Simulation summary

r²SCAN run on Ni2NbB4 [Immm, orthorhombic] (remark: metallic, and in good metals electrons carry most of the heat) finished: bulk over shear modulus = 1.91, longitudinal sound speed = 8.21 km/s, transverse sound speed = 4.56 km/s, mean sound speed = 5.08 km/s, Debye temperature = 737 K, minimum lattice thermal conductivity = 2.3 W/(m K)